{"compound": "diamond (C)", "system": "Ga at a substitutional site, charge +1, spin 1, about C3v symmetry, nucleus: C with 3 C at 1.51 Å and 1 Ga at 1.76 Å, 2.95 Å from the atom with the most spin", "method": "PBEsol on HSE06 geometries", "remark": "probably depends on the cell's size", "isotropic ¹³C hyperfine coupling constant [MHz]": -2.24, "dipolar part of the ¹³C hyperfine interaction, (A∥ − A_iso)/2 [MHz]": -0.59, "∫(ρ↑ − ρ↓) dV over the atom's Voronoi cell [electrons]": 0.013}
{"compound": "4H-SiC", "system": "C on the Si site paired with C on the Si site, 4H polytype, charge +1, spin 1/2, on the quasi-cubic site of Si and the quasi-cubic site of Si, about C1 symmetry, nucleus: C with 3 C at 1.52 to 1.53 Å, part of the defect, 2.73 Å from the atom with the most spin", "method": "PBEsol on HSE06 geometries", "isotropic ¹³C hyperfine coupling constant [MHz]": 10.7, "dipolar part of the ¹³C hyperfine interaction, (A∥ − A_iso)/2 [MHz]": -0.94, "∫(ρ↑ − ρ↓) dV over the atom's Voronoi cell [electrons]": 0.003}